CsV5Se8 in C2/m was studied in r2SCAN meta-GGA, where its density equals 5.45 g/cm³. Within r²SCAN+rVV10, YGaS3 in Ama2 (remark: elastically unstable) is found to have a density of 3.34 g/cm³.